According to r2SCAN+rVV10, AuSn2SiAs3 (Pbam) has a crystal density of 6.97 g/cm^3, an energy relative to competing phases of 30 meV per atom, a cohesive energy of 3.63 eV atom⁻¹ and an electronic DOS g(E_F) of 0.19 per eV per atom. At the r2SCAN+rVV10 level, Ca4ZrSi4O14·5H2O (P1) shows a crystal density of 2.96 g/cm^3, an energy relative to competing phases of 39 meV per atom and a cohesive energy of 5.37 eV atom⁻¹. At the r2SCAN+U level, CuFeIn2O5 (P-6m2) shows a crystal density of 6.24 g/cm^3 and an energy relative to competing phases of 11 meV per atom. At the DFT-r2SCAN level, Zr3Mo2Co2Si2 (P21) shows a crystal density of 7.42 g/cm^3, an energy relative to competing phases of 74 meV per atom, a cohesive energy of 5.76 eV atom⁻¹ and an electronic DOS g(E_F) of 0.52 per eV per atom.